Formula	Space group	System	Functional	Remark	Result
aqueous-phase reaction between H<sub>2</sub>O and GeH(OH)<sub>3</sub> forming H<sub>2</sub> and Ge(OH)<sub>4</sub>	-	solutes in molecular (undissociated) form, 1 M in pure water, implicit solvation only	DLPNO-CCSD(T)/CBS//B3LYP-D4 plus ωB97M-V/SMD solvation	checked against only a few measurements	Gibbs energy of reaction at 25 °C -14.0 kJ/mol
tetragonal P4mm BaTiO<sub>3</sub>(001) ferroelectric capacitor with Pd(001) electrodes under short-circuit boundary conditions	-	16 cation planes thick, ending in TiO2 below and BaO above, fcc Pd strained to fit the film, abrupt single-domain model, polarized toward the top interface	TASK on r2SCAN+rVV10 geometries	not checked against measurements	out-of-plane electric field in the film (negative if it opposes the polarization) 0.3 MV/cm
Br substituting for one W atom at a depth of 4.6 Å in W(100)	-	-	BEEF-vdW on rescaled rev-vdW-DF2 geometries	the same calculation in rev-vdW-DF2 missed its lab check on pure metals; run without spin, though it may be magnetic	substitution energy (Br taken from gaseous HBr minus ½ H2, W returned to solid W) 5.71 eV
polar orthorhombic (Pca21) HfO2 with Sn on 18.8% of the cation sites	-	stress-free, one quasi-random Hf26Sn6O64 cell, uniform polarization reversal with oxygen crossing the cation planes, through Pbcm	r2SCAN+rVV10	-	volume per cation site (at the transition state) 32.34 Å³; calculated band gap (at the transition state) 3.92 eV
amorphous 5:1:6 indium-gallium-zinc oxide	-	O atom (of a hydroxyl; neighbours Zn at 2.05 Å (which has 4 O), In at 2.37 Å (5 O), In at 2.41 Å (6 O); H at 0.970 Å; 0.97 Å from the defect) at interstitial H (charge -1; as a hydroxyl; nearest metals Zn at 2.4 Å, Zn at 2.5 Å, In at 2.6 Å, In at 2.6 Å and In at 3.1 Å)	HSE06 on r2SCAN geometries	such values missed their lab check; a learned potential made the glass; it may ionize in a larger cell; metals trap two of the electrons, and in HSE06 such forms are almost never as stable as charge +1; includes a lasting rearrangement of the glass	quadrupole coupling C_Q of ¹⁷O -6.27 MHz; field-gradient asymmetry η 0.43
reaction Ru(EtCp)2(g) + SiH3CH3(g) → RuSi(s) + 2 cyclo[C(CHCH3)CHCHCHCH](g) + 1/7 cyclo[C(CCH2)CHCHCHCH](g) + 25/7 H2(g)	-	-	rev-vdW-DF2	this method missed its lab check, putting depositions too far uphill	electronic reaction energy 2.25 eV; reaction free energy with each gas at 1 bar (200 °C) -0.75 eV; reaction free energy with each gas at 1 bar (300 °C) -1.26 eV; reaction free energy with each gas at 1 bar (400 °C) -1.78 eV
GaPtZr	P-62m, No. 189	structure optimized with r2SCAN	PBEsol + Boltzmann transport with a constant mean free path	the same calculation in r2SCAN missed its lab check; so anisotropic that a polycrystal's value can lie far from the mean; numerically unsure, as it hardly conducts in one direction	apparent carrier density from the size of the mean Hall coefficient at 295 K 2.05 ×10²² cm⁻³
gas-phase reaction TiCl3(NHMe) → TiHCl3 + HN=CH2	-	-	transition-state theory on ωB97M(2)//PBE0-D3(BJ)	not checked against measurements; the saddle lies below the separated products	log10 of the high-pressure rate constant in s⁻¹ (200 °C) -11.0; log10 of the high-pressure rate constant in s⁻¹ (300 °C) -6.8; log10 of the high-pressure rate constant in s⁻¹ (400 °C) -3.8
P42/nmc Hf<sub>0.5</sub>Zr<sub>0.5</sub>O<sub>2</sub> containing 12.5 cation% Al, 6.25 cation% Si and compensating vacancies on 3.12% of O sites	-	stress-free, Hf<sub>13</sub>Zr<sub>13</sub>Al<sub>4</sub>Si<sub>2</sub>O<sub>62</sub> SQS supercell, one configuration	LDA	not checked against measurements; the tetragonal cell is distorted, and is tetragonal only on average	mean optical permittivity 4.91
rock salt GaN with Zr on 18.8% of the cation sites and compensating vacancies on 6.25% of the cation sites	-	stress-free, one quasi-random Ga36Zr9N48 cell	r2SCAN+rVV10	-	volume per cation site 20.17 Å³
GaN	-	V<sub>N</sub>-Si<sub>Ga</sub> pair, spin magnetic moments of 0 and 1 μB in charge states +2 and +1, respectively	r2SCAN	the pair isn't bound at some charges; this method missed its lab check	transition level above valence band (+2/+1) 1.68 eV; transition level below conduction band (+2/+1) 0.68 eV
ZrSi<sub>2</sub>	Cmcm, No. 63	0.2 atomic percent excess silicon	r2SCAN + transition-state theory with r2SCAN vibrations	this method missed its lab check on diffusion in compounds; a lower path may exist	Arrhenius activation energy at 300 °C of the net-transport (not tracer) diffusivity of whole formula units (along b) 4.95 eV; log10 of the net-transport (not tracer) diffusivity of whole formula units in cm²/s at 100 °C (along b) -69.4; log10 of the net-transport (not tracer) diffusivity of whole formula units in cm²/s at 300 °C (along b) -46.0; log10 of the net-transport (not tracer) diffusivity of whole formula units in cm²/s at 400 °C (along b) -39.5; prefactor of the net-transport (not tracer) diffusivity of whole formula units (along b) 0.004 cm²/s; activation volume of the net-transport (not tracer) diffusivity of whole formula units (along b) 0.36 atomic volumes
methyl-terminated OSG (SiCOH) with Me/Si ≈ 0.33 (Si<sub>30</sub>C<sub>10</sub>O<sub>55</sub>H<sub>30</sub> cell)	-	reaction Si-O + H2 → Si-H + H-O of one molecule with one Si-O bond, in the cleavage product of an individual 1.63 Å Si–O bond chosen for a low-lying transition state, target Si bearing 4 O, departing O shared by 2 Si, bridging angle 126°	r2SCAN+rVV10	the glass is a bond-switching model	Bader charge of the attacked Si 3.12 e; Bader charge of the leaving O -1.46 e; Bader charge of the molecule's attacking H -0.66 e; Bader charge of the transferred H 0.64 e
a-InGaZnO<sub>4</sub> (cooling rate 270 K/ps)	-	O atom (bonded to 2 In and 2 Zn at 1.91 to 2.25 Å), sample 1, generated by quenching, no defect introduced	r2SCAN	such values missed their lab check; a learned potential made the glass	quadrupole coupling C_Q of ¹⁷O 1.71 MHz; field-gradient asymmetry η 0.77
a single Co adatom on one layer of pseudomorphic Al on Ru(0001)	-	-	RPBE	not checked against measurements; functionals disagree on its spin; the added element's arrangement is assumed	hopping diffusion barrier in the easiest direction 0.197 eV
amorphous 1:2:1 indium-gallium-zinc oxide	-	O atom (bonded to 3 Ga at 1.85 to 1.90 Å) (the lower in coupling of 2 such), sample 4, generated by quenching, no defect introduced	HSE06 on r2SCAN geometries	such values missed their lab check; a learned potential made the glass	quadrupole coupling C_Q of ¹⁷O 5.45 MHz
Si	-	Cr<sub>i</sub>-C<sub>Si</sub> pair, charge 0, spin 2, about Cs symmetry, nucleus: Si with 4 Si at 2.36 Å, 3.3 Å from the atom with the most spin	r2SCAN on HSE06 geometries	-	net spin on the atom (in its Voronoi cell) 0.018 electrons
V_O defect in the vicinity of the polar-face 4H-SiC/nitrided SiO<sub>2</sub> interface	-	in amorphous SiO<sub>2</sub>, 0.9 Å from interface 1 (nitrided SiO<sub>2</sub> on Si-face 4H-SiC(0001)), site bonded to 2 Si	HSE06	one site in one model; this method missed its lab check	transition level above valence band of 4H-SiC (+2/0) 0.25 eV; transition level below conduction band of 4H-SiC (+2/0) 2.89 eV; transition level above valence band of amorphous SiO2 (+2/0) 2.80 eV; transition level below conduction band of amorphous SiO2 (+2/0) 4.67 eV
an isolated pair of neutral K and Sc atoms	-	lowest electronic state found, spin-unrestricted	scalar-relativistic r2SCAN	-	net number of unpaired spins (0.6 Å apart) 2; net number of unpaired spins (0.7 Å apart) 2; net number of unpaired spins (0.8 Å apart) 4; net number of unpaired spins (0.9 Å apart) 4; net number of unpaired spins (1 Å apart) 4; net number of unpaired spins (1.1 Å apart) 2
gaseous GeBrI	-	name: bromoiodogermylene	ωB97X-D3(BJ)	-	zero-point energy 0.040 eV
clean Si<sub>0.5</sub>Ge<sub>0.5</sub>(001)-(2×1) at the in-plane lattice constant of Si (−2.0% strain)	-	reaction SiH2Cl2(g) → SiHCl2* + H* (dissociative adsorption) at the two atoms of one dimer (bare Si and bare Si), 2.36 nm² surface cell	RPBE//r2SCAN+rVV10	not checked against measurements; one random arrangement of the alloy	adsorption energy before reaction (negative if bound) 0.21 eV; reaction energy (from the separated reactants to the product) -1.52 eV
amorphous oxide of Ga and Zn in the atomic ratio 2:1	-	Ga atom (neighbours O at 1.79, 1.84 and 1.85 Å; H at 1.60 Å; nearest metal Ga at 2.83 Å; 1.6 Å from the defect) at interstitial H (charge -1; as H on metal; nearest metals Ga at 1.6 Å, Zn at 1.8 Å, Ga at 2.9 Å, Ga at 3.2 Å and Zn at 3.2 Å)	r2SCAN ΔSCF	not checked against measurements; a learned potential made the glass; usually not the lowest form at this charge; includes a lasting rearrangement of the glass; without the cell's charged background, about 0.2 eV higher per unit of positive charge	core-level Ga 2p binding-energy shift (relative to its element's mean in the defect-free film) 0.16 eV
Hg<sub>2</sub>Rb	Imma, No. 74	crystal structure from r²SCAN, cell edges a, b, c in order of increasing length	HSE06 + Boltzmann transport with a constant mean free path	the same calculation in r2SCAN missed its lab check	ordinary weak-field Hall coefficient at 295 K (negative if electron-like) (field along a) -1.58 ×10⁻¹⁰ m³/C; ordinary weak-field Hall coefficient at 295 K (negative if electron-like) (field along b) -4.07 ×10⁻¹⁰ m³/C; ordinary weak-field Hall coefficient at 295 K (negative if electron-like) (field along c) -0.520 ×10⁻¹⁰ m³/C; ordinary weak-field Hall coefficient at 295 K (negative if electron-like) (averaged over directions) -2.06 ×10⁻¹⁰ m³/C
4H-SiC(0001), with one OH on each top Si atom	-	ordered monolayer of the silanetriol C8H20O3Si (O-H* + R-Si(OH)3 → O-Si(OH)2R* + H2O, R = octyl), 3.49 molecules per nm², 2 per cell	r2SCAN+rVV10 on rev-vdW-DF2 geometries	not checked against measurements; on the hexagonally stacked one of this polytype's two terraces; the silanes aren't cross-linked	reaction energy per molecule (from the uncoated surface and the gas, negative if favourable) -0.96 eV